According to r2SCAN+rVV10, the reaction Si-N + NH3 → Si-NH2 + H-N of one molecule with one Si-N bond in non-crystalline SiOCN with 11 atom % H (represented by Si<sub>40</sub>O<sub>40</sub>N<sub>18</sub>C<sub>10</sub>H<sub>14</sub>) (at one 1.77 Å bond picked as typical, with the attacked Si bonded to 1 O, 2 N and 1 C, and the leaving N to 3 Si at angles of 107° and 122° to the bond, with the molecule beside it, before it reacts) (remark: the glass is a bond-switching model; other bonds change too) has a distance from the attacked Si to the leaving N of 1.77 Å, a distance from the attacked Si to the molecule's N of 3.22 Å, a distance from the molecule's N to the transferred H of 1.04 Å and a distance from the leaving N to the transferred H of 1.63 Å.

According to r2SCAN+rVV10, the reaction Si-N + H2O → Si-OH + H-N of one molecule with one Si-N bond in Hf<sub>2</sub>Si<sub>2</sub>O<sub>5</sub>N<sub>2</sub> (amorphous) (at one 1.78 Å bond picked for a low transition state and for a low product, with the attacked Si bonded to 3 O and 1 N, and the leaving N to 3 Si at angles of 116° and 120° to the bond, at the transition state) (remark: a learned potential made the glass) has a distance from the attacked Si to the leaving N of 2.35 Å, a distance from the attacked Si to the molecule's O of 1.72 Å, a distance from the molecule's O to the transferred H of 0.99 Å and a distance from the leaving N to the transferred H of 1.80 Å.

At the r2SCAN+rVV10 level, the reaction Si-N + H2 → Si-H + H-N of one molecule with one Si-N bond in amorphous Si3N4 (at one 1.74 Å bond picked as typical, with the attacked Si bonded to 4 N, and the leaving N to 3 Si at angles of 109° and 130° to the bond, with the molecule beside it, before it reacts) (remark: a learned potential made the glass) shows a distance from the attacked Si to the leaving N of 1.75 Å, a distance from the attacked Si to the molecule's attacking H of 2.60 Å, a distance from the molecule's attacking H to the transferred H of 0.74 Å and a distance from the leaving N to the transferred H of 2.12 Å.

At the r2SCAN+rVV10 level, the reaction Si-N + H2 → Si-H + H-N of one molecule with one Si-N bond in non-crystalline SiBCN with 8 atom % H (represented by Si<sub>28</sub>B<sub>24</sub>N<sub>54</sub>C<sub>8</sub>H<sub>10</sub>) (at one 1.86 Å bond picked for a low transition state, with the attacked Si bonded to 3 N and 1 C, and the leaving N to 3 Si at angles of 107° and 119° to the bond, with the molecule beside it, before it reacts) (remark: the glass is a bond-switching model) shows a distance from the attacked Si to the leaving N of 1.87 Å, a distance from the attacked Si to the molecule's attacking H of 2.66 Å, a distance from the molecule's attacking H to the transferred H of 0.75 Å and a distance from the leaving N to the transferred H of 2.56 Å.

According to r2SCAN+rVV10, the reaction Si-N + H2 → Si-H + H-N of one molecule with one Si-N bond in Si<sub>2</sub>N<sub>2</sub>O (amorphous) (at one 1.69 Å bond picked as typical, with the attacked Si bonded to 1 O and 3 N, and the leaving N to 3 Si at angles of 90° and 156° to the bond, in the product) (remark: a learned potential made the glass; the attacked bond doesn't fully break) has a distance from the attacked Si to the leaving N of 1.83 Å, a distance from the attacked Si to the molecule's attacking H of 1.51 Å, a distance from the molecule's attacking H to the transferred H of 3.20 Å and a distance from the leaving N to the transferred H of 1.02 Å.

At the r2SCAN+rVV10 level, the reaction Si-N + H2 → Si-H + H-N of one molecule with one Si-N bond in amorphous Si<sub>44</sub>N<sub>62</sub>H<sub>26</sub> (a model of SiN:H at 20 at.% H concentration) (at one 1.78 Å bond picked for a low product, with the attacked Si bonded to 4 N, and the leaving N to 3 Si at angles of 124° and 124° to the bond, in the product) (remark: the glass is a bond-switching model) shows a distance from the attacked Si to the leaving N of 2.52 Å, a distance from the attacked Si to the molecule's attacking H of 1.46 Å, a distance from the molecule's attacking H to the transferred H of 3.16 Å and a distance from the leaving N to the transferred H of 1.03 Å.

According to r2SCAN+rVV10, the reaction Si-N + H2O → Si-OH + H-N of one molecule with one Si-N bond in amorphous hydrogenated silicon-rich nitride (SiN:H) with 13 atomic percent hydrogen (simulation cell Si<sub>52</sub>N<sub>56</sub>H<sub>16</sub>) (at one 1.81 Å bond picked for a low product, with the attacked Si bonded to 1 H, 2 N and 1 Si, and the leaving N to 3 Si at angles of 107° and 133° to the bond, in the product) (remark: the glass is a bond-switching model) has a distance from the attacked Si to the leaving N of 3.25 Å, a distance from the attacked Si to the molecule's O of 1.65 Å, a distance from the molecule's O to the transferred H of 4.95 Å and a distance from the leaving N to the transferred H of 1.03 Å.

At the r2SCAN+rVV10 level, the reaction Si-N + HF → Si-F + H-N of one molecule with one Si-N bond in hydrogenated amorphous silicon carbon nitride (SiCN:H) with 39 at.% H (model composition Si<sub>36</sub>N<sub>22</sub>C<sub>28</sub>H<sub>54</sub>) (at one 1.72 Å bond picked as typical, with the attacked Si bonded to 3 N and 1 C, and the leaving N to 1 H and 2 Si at angles of 118° and 128° to the bond, with the molecule beside it, before it reacts) (remark: the glass is a bond-switching model) shows a distance from the attacked Si to the leaving N of 1.73 Å, a distance from the attacked Si to the molecule's F of 5.68 Å, a distance from the molecule's F to the transferred H of 0.96 Å and a distance from the leaving N to the transferred H of 3.46 Å.

At the r2SCAN+rVV10 level, the reaction Si-N + NH3 → Si-NH2 + H-N of one molecule with one Si-N bond in hydrogenated amorphous silicon carbon nitride (SiCN:H) with 21 at.% H (model composition Si<sub>46</sub>N<sub>32</sub>C<sub>26</sub>H<sub>28</sub>) (at one 1.84 Å bond picked for a low transition state, with the attacked Si bonded to 1 N and 3 C, and the leaving N to 3 Si at angles of 84° and 132° to the bond, at the transition state) (remark: the glass is a bond-switching model) shows a distance from the attacked Si to the leaving N of 2.58 Å, a distance from the attacked Si to the molecule's N of 1.90 Å, a distance from the molecule's N to the transferred H of 1.03 Å and a distance from the leaving N to the transferred H of 1.89 Å.

At the r2SCAN+rVV10 level, the reaction Si-N + HF → Si-F + H-N of one molecule with one Si-N bond in Si<sub>4</sub>O<sub>5</sub>N<sub>2</sub> (amorphous) (reaction product for one scissile bond of 1.62 Å, chosen for a low-energy TS, Si under attack linked to 3 N and 1 O, leaving-group N linked to 2 Si at 142° to that bond) (remark: a learned potential made the glass; the attacked bond doesn't fully break) shows a distance from the attacked Si to the leaving N of 1.73 Å, a distance from the attacked Si to the molecule's F of 1.66 Å, a distance from the molecule's F to the transferred H of 2.99 Å and a distance from the leaving N to the transferred H of 1.02 Å.